Calculated properties

compound	space group	case	functional	remark	result	expt.
Ag6Cu	R-3m	v_Ag^0 center (site 3 of 3), 28-atom supercell	r²SCAN	-	density of states within about 0.4 eV of the Fermi energy 0.258 states/eV per atom	-
Zr8Au	I4/mmm	(001) surface, 4.2 Å film	r²SCAN+SOC	doubtful: it includes the strain energy of another functional's geometry	surface energy γ 1.46 J/m2	-
LaZnC	C2/m	Au_Zn center, sublattice concentration 1/8	GGA-PBEsol	-	density of states within about 0.4 eV of the Fermi energy 0.689 states/eV per atom	-
SnGe11	R3	In_Sn center, sublattice concentration 1/4	GGA-PBEsol	-	substitution energy E_sub 0.36 eV	-
V12Ga3Sn	Pmmm	-	HSE	-	density of states within about 0.4 eV of the Fermi energy 0.936 states/eV per atom	-
Na2SnICl3	Amm2	-	GGA-PBEsol	doubtful	mean high-frequency relative permittivity 3.865; zero-frequency electronic refractive index (directional average) 1.966	-
Sc5BiSe4	Immm	-	BEEF-vdW	doubtful: it includes the strain energy of another functional's geometry	E_f -1.32 eV atom⁻¹	-
CsBe2I5	C2	Te_I center (site 1 of 3), sublattice concentration 1/20	HSE	-	calculated widest gap in the density of states around EF 3.301 eV; calculated E_LUMO − E_HOMO 1.390 eV; total spin moment per cell 1 Bohr magnetons; largest local spin magnetic moment μ_spin 0.374 Bohr magnetons	-
MnCoB2	Pmc21	neutral Mn-on-Co antisite, 32-atom cell	GGA-PBEsol	-	density of states within about 0.4 eV of the Fermi energy 0.683 states/eV per atom; spin polarization near the Fermi level -21.80 %; total spin moment per cell 17 Bohr magnetons; largest local spin magnetic moment μ_spin 1.767 Bohr magnetons	-
CoPt3	-	(111)-cut slab, around 11 angstroms thick, outermost cobalt swapped out for zinc	r²SCAN	-	vacuum work function 5.19 eV	-
Ti2Ga5	P4/mbm	(100) surface, 18.1 Å film	HSE	doubtful: it includes the strain energy of another functional's geometry	surface energy γ 1.66 J/m2	-
V10Mn(001) slab	C2/m	thickness t = 4.9 Å	r²SCAN	doubtful	magnetic moment 0.66 μ_B/atom	-
Ba2SrPd(010) slab	Immm	thickness t = 12.1 Å	GGA-PBEsol	-	density of states within about 0.2 eV of the Fermi energy 0.914 states/eV per atom	-
Zr2WTi2C5	R3m	-	HSE	-	density of states within about 0.4 eV of the Fermi energy 0.181 states/eV per atom	-
Ag2GeTe3(010) slab	Cmc21	thickness t = 7.6 Å	HSE	-	calculated E_gap 1.41 eV	bulk Ag2GeTe3 (phase not stated): band gap = 0.25 eV (thermal gap, transport)
Sr2PtPd3	R-3m	Ga_Pt center, sublattice concentration 1/4	HISS	-	density of states within about 0.4 eV of the Fermi energy 0.320 states/eV per atom	-